Calculated properties

LDA gives Pt$_{3}$Ni$_{3}$Ge$_{4}$ (Cm) a computed band gap E$_{g}$ of 0.00 eV.

WC gives InGaAl8As4P6 (Pm) a computed band gap E$_{g}$ of 1.27 eV.

rVV10+SOC predicts that rhodplumsite (Rh$_{3}$Pb$_{2}$S$_{2}$) ((0001) biaxial strain, ε = -1.6%) has a computed band gap E$_{g}$ of 0.00 eV.

HSE12s+SOC gives IrNiCu$_{2}$ (C2/m) ((100) biaxial strain, ε = -1%) a computed band gap E$_{g}$ of 0.00 eV.